Calculated properties

amorphous InGaZnO4 of low density (5.24 g/cm³), In atom (with a share of the trapped electrons; neighbours O at 2.12, 2.29 and 2.41 Å; nearest metal Ga at 3.07 Å; 4.04 Å from the defect) at interstitial H (charge -1; as a hydroxyl; nearest metals Ga at 2.4 Å, Zn at 2.5 Å, Ga at 3.1 Å, Ga at 3.6 Å and Zn at 3.6 Å); HSE06 ΔSCF on r2SCAN geometries (remark: not checked against measurements; a learned potential made the glass; it may ionize in a larger cell; metals trap two of the electrons, and in HSE06 such forms are almost never as stable as charge +1; includes a lasting rearrangement of the glass; without the cell's charged background, about 0.2 eV higher per unit of positive charge); In 3d XPS binding energy shift vs. the mean over In atoms in the defect-free film: -0.71 eV